Simulation summary

Within r2SCAN, MgCdO2 (Pna21, No. 33) is found to have a bulk modulus of 116 GPa.

Within r2SCAN, Fe7Co4Ga (P-1, No. 2) is found to have a bulk modulus of 183 GPa.

triclinic Mn4Al11 was studied in r2SCAN, where its bulk modulus equals 92 GPa.

sulvanite Cu3NbTe4 (P-43m) was studied in r²SCAN+rVV10, where its bulk modulus equals 38 GPa.

Within r²SCAN+rVV10, monoclinic As2Se3 (P21/c, No. 14) is found to have a bulk modulus of 21 GPa. Experimentally, As2Se3 (amorphous) has a bulk modulus of 14.038 GPa (298 K, isothermal, ultrasonic interferometry).

Within r2SCAN, Ag2HfS3 (Cmce, No. 64) is found to have a bulk modulus of 77 GPa.

Within PBEsol, YFe2Si2 (I4/mmm, No. 139) is found to have a bulk modulus of 154 GPa.

Within r2SCAN, SrZrP2 (R-3m) is found to have a bulk modulus of 81 GPa.

Within r2SCAN, InAl2P3 (Cc, No. 9) is found to have a bulk modulus of 83 GPa.

ZnSb2O5 (Pbca, No. 61) was studied in r2SCAN, where its bulk modulus equals 109 GPa.

Within r²SCAN+U+rVV10, CaCuF4 (I4/mcm, No. 140) is found to have a bulk modulus of 92 GPa.

La4SiO2 (Cmcm) was studied in r2SCAN, where its bulk modulus equals 81 GPa.

Within r2SCAN, Ti3MoIr2 (Cmmm, No. 65) is found to have a bulk modulus of 228 GPa.

AgAl5S8 (F-43m) was studied in r2SCAN, where its bulk modulus equals 92 GPa.

Within r2SCAN, AcGaO3 (Pm-3m, No. 221) is found to have a bulk modulus of 191 GPa.

PdAu3 (I4/mmm, No. 139) was studied in r2SCAN, where its bulk modulus equals 161 GPa.